Computed values

Task: estimate the r²SCAN+U result for triclinic Li5Ni3Mn2O10 (P1).
Answer: net magnetic moment 0.00 μB/atom